crystal; space group; theory; volume [Å³ per atom]
LaAu; P63/mmc; r²SCAN; 30.4